Calculated properties

r2SCAN+rVV10 gives the (001) surface of LaCo₄B₄ (space group No. 86) (3.8 Å thick film) a density of states within about 0.2 eV of the Fermi level of 0.702 states/eV per atom.
v2-sregTM predicts that the (100) surface of Hf₃C₂O (space group No. 12) (9.7 Å thick film) has a density of states within about 0.2 eV of the Fermi level of 0.527 states/eV per atom.
optB88-vdW gives L12 CoPt₃ a density of states within about 0.2 eV of the Fermi level of 1.484 states/eV per atom, a mean Fermi velocity of 3.103 10⁵ m/s, a spin polarisation near the Fermi level of -41.69 % and a largest spin moment on one atom of 1.900 μB. Experiment gives it an ordered moment of 1.64 μB (L1_2 ordered, for Co, bulk, chemically ordered, polarized neutron scattering).
r2SCAN+rVV10+SOC gives the (001) surface of VW₂ (space group No. 139) (4.6 Å thick film) a density of states within about 0.2 eV of the Fermi level of 1.311 states/eV per atom.
LDA predicts that TiMoAl₂ (space group No. 44) (remark: doubtful: the average over energy may be far from the value at the Fermi level itself, and can even change the other way) has a density of states within about 0.2 eV of the Fermi level of 0.729 states/eV per atom.
LDA gives the (110) surface of MnRuCoSn (space group No. 216) (8.6 Å thick film) a density of states within about 0.2 eV of the Fermi level of 1.096 states/eV per atom, a spin polarisation near the Fermi level of 38.57 % and a largest spin moment on one atom of 3.159 μB.
MS0 gives LaNiAl₄Ge₂ (space group No. 166) a density of states within about 0.2 eV of the Fermi level of 0.207 states/eV per atom.
HISS gives the (110) surface of Ti₂Rh (space group No. 139) (8.6 Å thick film) a density of states within about 0.2 eV of the Fermi level of 0.777 states/eV per atom.